Calculated properties

Compound	Space group	System	Functional	Ir–Ir distance for the most elongated Ir–Ir neighbor pair under 0% shear strain [Å]	Ir–Ir distance for the most elongated Ir–Ir neighbor pair under 1.4% shear strain [Å]	Ir–Ir distance for the most elongated Ir–Ir neighbor pair under 3.5% shear strain [Å]	Ir–Ir distance for the most elongated Ir–Ir neighbor pair under 7% shear strain [Å]	Ir–Ir distance for the most elongated Ir–Ir neighbor pair under 10.5% shear strain [Å]
cubic Ir	Fm-3m	(111)[11-2] shear with a fixed superimposed hydrostatic pressure of 8 GPa, other stresses relaxed to their hydrostatic values, stress and strain in excess of the hydrostatic preload	DFT-r2SCAN	2.700	2.717	2.744	2.793	2.846